Computed values

binary-encounter-Bethe (BEB) theory on G0W0 levels//ωB97X-D3(BJ) predicts that gaseous RhCp(CO)(NMe3) (name: carbonyl(cyclopentadienyl)(trimethylamine)rhodium) (remark: not checked against measurements) has a 8 eV total electron ionisation (EI) cross-section of 0.689 Å², a 10 eV total electron ionisation (EI) cross-section of 2.25 Å², a 12 eV total electron ionisation (EI) cross-section of 4.13 Å², a 15 eV total electron ionisation (EI) cross-section of 7.63 Å², a 20 eV total electron ionisation (EI) cross-section of 14.8 Å² and a 30 eV total electron ionisation (EI) cross-section of 25.3 Å².
binary-encounter-Bethe (BEB) theory on G0W0 levels//ωB97X-D3(BJ) predicts that gaseous Fe(NO) (name: nitrosyliron) (remark: not checked against measurements; a ground state's spin is unsure; spin-contaminated) has a 8 eV total electron ionisation (EI) cross-section of 0.103 Å², a 10 eV total electron ionisation (EI) cross-section of 0.579 Å², a 12 eV total electron ionisation (EI) cross-section of 1.13 Å², a 15 eV total electron ionisation (EI) cross-section of 1.95 Å², a 20 eV total electron ionisation (EI) cross-section of 3.29 Å² and a 30 eV total electron ionisation (EI) cross-section of 5.20 Å².
binary-encounter-Bethe (BEB) theory on G0W0 levels//ωB97X-D3(BJ) gives gaseous RuH(PF3) (name: hydrido(trifluorophosphine)ruthenium) (remark: not checked against measurements) a 8 eV total electron ionisation (EI) cross-section of 0.00340 Å², a 10 eV total electron ionisation (EI) cross-section of 0.565 Å², a 12 eV total electron ionisation (EI) cross-section of 1.46 Å², a 15 eV total electron ionisation (EI) cross-section of 2.94 Å², a 20 eV total electron ionisation (EI) cross-section of 5.46 Å² and a 30 eV total electron ionisation (EI) cross-section of 9.30 Å².
binary-encounter-Bethe (BEB) theory on Hartree-Fock orbitals with an ωB97M-V threshold predicts that gaseous RhCp(vtms)(CO) (name: carbonyl(cyclopentadienyl)(vinyltrimethylsilane)rhodium) (remark: not checked against measurements) has a 8 eV total electron ionisation (EI) cross-section of 0.143 Å², a 10 eV total electron ionisation (EI) cross-section of 0.722 Å², a 12 eV total electron ionisation (EI) cross-section of 1.85 Å², a 15 eV total electron ionisation (EI) cross-section of 4.78 Å², a 20 eV total electron ionisation (EI) cross-section of 11.9 Å² and a 30 eV total electron ionisation (EI) cross-section of 22.9 Å².
binary-encounter-Bethe (BEB) theory on G0W0 levels//ωB97X-D3(BJ) gives gaseous Co(acac)(C4H6) (name: (acetylacetonato)(butadiene)cobalt) (remark: not checked against measurements; spin-contaminated) a 8 eV total electron ionisation (EI) cross-section of 0.0769 Å², a 10 eV total electron ionisation (EI) cross-section of 0.783 Å², a 12 eV total electron ionisation (EI) cross-section of 1.97 Å², a 15 eV total electron ionisation (EI) cross-section of 4.64 Å², a 20 eV total electron ionisation (EI) cross-section of 10.8 Å² and a 30 eV total electron ionisation (EI) cross-section of 20.0 Å².
binary-encounter-Bethe (BEB) theory on G0W0 levels//ωB97X-D3(BJ) predicts that gaseous TiF (name: titanium monofluoride) (remark: not checked against measurements) has a 8 eV total electron ionisation (EI) cross-section of 0.243 Å², a 10 eV total electron ionisation (EI) cross-section of 0.891 Å², a 12 eV total electron ionisation (EI) cross-section of 1.45 Å², a 15 eV total electron ionisation (EI) cross-section of 2.20 Å², a 20 eV total electron ionisation (EI) cross-section of 3.38 Å² and a 30 eV total electron ionisation (EI) cross-section of 4.72 Å².
binary-encounter-Bethe (BEB) theory on Hartree-Fock orbitals with an ωB97M-V threshold predicts that gaseous FeCpCl(CO)2 (name: dicarbonylchloro(cyclopentadienyl)iron) (remark: not checked against measurements) has a 8 eV total electron ionisation (EI) cross-section of 0.00416 Å², a 10 eV total electron ionisation (EI) cross-section of 0.225 Å², a 12 eV total electron ionisation (EI) cross-section of 1.21 Å², a 15 eV total electron ionisation (EI) cross-section of 3.08 Å² and a 20 eV total electron ionisation (EI) cross-section of 6.65 Å².
binary-encounter-Bethe (BEB) theory on G0W0 levels//ωB97X-D3(BJ) predicts that gaseous ZrCl2(NMe2) (name: dichloro(dimethylamido)zirconium) (remark: not checked against measurements) has a 8 eV total electron ionisation (EI) cross-section of 0.154 Å², a 10 eV total electron ionisation (EI) cross-section of 0.551 Å², a 12 eV total electron ionisation (EI) cross-section of 1.24 Å², a 15 eV total electron ionisation (EI) cross-section of 3.89 Å², a 20 eV total electron ionisation (EI) cross-section of 8.54 Å² and a 30 eV total electron ionisation (EI) cross-section of 14.7 Å².
binary-encounter-Bethe (BEB) theory on Hartree-Fock orbitals with an ωB97M-V threshold predicts that gaseous PdCpH (name: (cyclopentadienyl)hydridopalladium) (remark: not checked against measurements) has a 8 eV total electron ionisation (EI) cross-section of 0.0714 Å², a 10 eV total electron ionisation (EI) cross-section of 0.810 Å², a 12 eV total electron ionisation (EI) cross-section of 1.62 Å², a 15 eV total electron ionisation (EI) cross-section of 3.25 Å², a 20 eV total electron ionisation (EI) cross-section of 6.63 Å² and a 30 eV total electron ionisation (EI) cross-section of 11.6 Å².
binary-encounter-Bethe (BEB) theory on Hartree-Fock orbitals with an ωB97M-V threshold gives gaseous ZrMe2 (name: dimethylzirconium) (remark: not checked against measurements; a ground state's spin is unsure) a 8 eV total electron ionisation (EI) cross-section of 0.639 Å², a 10 eV total electron ionisation (EI) cross-section of 1.46 Å² and a 12 eV total electron ionisation (EI) cross-section of 2.56 Å².
binary-encounter-Bethe (BEB) theory on G0W0 levels//ωB97X-D3(BJ) predicts that gaseous Si(NSi2H6) (name: (disilylamido)silicon) (remark: not checked against measurements) has a 8 eV total electron ionisation (EI) cross-section of 0.270 Å², a 10 eV total electron ionisation (EI) cross-section of 0.759 Å², a 12 eV total electron ionisation (EI) cross-section of 1.47 Å², a 15 eV total electron ionisation (EI) cross-section of 3.48 Å², a 20 eV total electron ionisation (EI) cross-section of 7.16 Å² and a 30 eV total electron ionisation (EI) cross-section of 11.8 Å².